Simulation summary

formula & case & functional & remark & mean reaction energy (from zero up to this coverage) [eV] & mean reaction energy (from 2.0 per nm² up to this coverage) [eV] \\
\hline
O-covered InP(110) at a coverage of 4.1 O atoms/nm², starting from the clean surface & reaction 1/2 O2(g) → O(surface), 1.47 nm² cell & r2SCAN+rVV10 & this method missed its lab check on metals; a rebuilt layer, which a real surface needn't reach & -3.08 & -3.29 \\